Computed values

## rhombohedral Sn3TeS8 (space group R-3m, #166)
r2SCAN+rVV10 results
remark: without LO-TO splitting
highest optical phonon frequency at Γ: 339 cm-1

## α-terbium metaborate
r²SCAN results
remark: without LO-TO splitting
highest optical phonon frequency at Γ: 1452 cm-1